Ti5Nb(110) in #38, film thickness 7.8 Å / r2SCAN+SOC / calculated band gap 0.0 eV